r²SCAN run on Mg₅AgAu₂In₂ (P4/mbm) finished: nearest neighbours (Mg–Au) = 2.70 Å, nearest neighbours (Mg–Ag) = 2.83 Å, nearest neighbours (Au–In) = 2.90 Å
r2SCAN+U shifted to the HSE06 gap run on MgNi₂TeO₆ (P2₁/c) finished: refractive index at 589 nm (along b) = 1.97, refractive index at 589 nm (nearly perpendicular to the ab plane) = 2.00, refractive index at 589 nm (at 6° from a) = 2.02
r²SCAN run on Mn2Ni9Ge (P4/mmm) finished: plasma frequency = 4.74 eV, rms Fermi velocity = 4.37 ×10⁵ m/s, resistivity times mean free path = 11.5 ×10⁻¹⁶ Ω m², lowest plasma frequency = 4.64 eV, highest plasma frequency = 4.79 eV, resistivity times mean free path along best axis = 10.9 ×10⁻¹⁶ Ω m²
r2SCAN+rVV10 run on C₄N₄S₄Cl₂ (Pbca) finished: energy above hull = 308 meV/atom, cohesive energy = 4.42 eV/atom, density = 2.13 g/cm³
r²SCAN run on Ca₃Au₂Ga₄ (C2/m) finished: colour CIELAB (L*) = 84, colour CIELAB (a*) = -3, colour CIELAB (b*) = 3, colour CIELAB (C*) = 5
r2SCAN+rVV10 run on BaYbPBr (R3m) finished: unscreened plasma energy of free electrons = 1.12 eV, lowest plasmon = 11.99 eV, sunlight absorbed by an opaque piece = 79 %, daylight through a 10 nm film = 70 %, width of hyperbolic range = 0.00 eV, mean interband ε2 from 800 to 2500 nm = 3.8
r²SCAN run on Ni9Sn2S2 (I-4m2) finished: nearest neighbours (Ni–S) = 2.20 Å, nearest neighbours (Ni–Ni) = 2.50 Å, nearest neighbours (Ni–Sn) = 2.60 Å
r²SCAN run on Ca2Pt4Al3 (Cmce) finished: interband ε2 (0.5 eV) = 90, interband ε2 (0.75 eV) = 71, interband ε2 (1 eV) = 49, interband ε2 (1.25 eV) = 30, interband ε2 (1.5 eV) = 22, interband ε2 (2 eV) = 13
r²SCAN run on La₅Au₄Zn (P4/mmm) finished: reflectance (450 nm) = 53 %, reflectance (550 nm) = 67 %, reflectance (633 nm) = 60 %, reflectance (650 nm) = 59 %
r²SCAN run on Pd₂PtGa (Fmmm) finished: interband ε2 (3 eV) = 12, interband ε2 (5 eV) = 7.5
r²SCAN run on CaPtAl₂Si (I4mm) finished: states at the Fermi level = 0.26 per eV per atom
r²SCAN run on ZrFeAl (Imma) finished: site moments (Zr) = -0.54 μB, site moments (Fe) = 2.45 μB, site moments (Al) = -0.04 μB
r²SCAN run on Mn₆Co₅Pt (Immm) finished: nearest neighbours (Mn–Co) = 2.45 Å, nearest neighbours (Mn–Pt) = 2.56 Å
r²SCAN run on Y₄Ni₃Pd (Pmm2) finished: energy of formation = -0.50 eV/atom
r²SCAN run on Sc3CoIr2 (P-3m1) finished: states at Fermi level with spin-orbit coupling = 0.27 per eV per atom, cohesive energy with spin-orbit coupling = 5.78 eV/atom
r²SCAN run on Zr₂Se₃ (P2₁/m) finished: bulk over shear modulus = 1.69, longitudinal sound speed = 4.16 km/s, transverse sound speed = 2.39 km/s, mean sound speed = 2.66 km/s, Debye temperature = 274 K, minimum lattice thermal conductivity = 0.60 W/(m K)